Simulation summary

PBE0-D3(BJ)//ωB97X-D3(BJ) run on gas-phase dissociation BH2(NHMe) → BH(NHMe) + H (remark: not checked against measurements) finished: energy required to break the bond at T = 0 K = 4.34 eV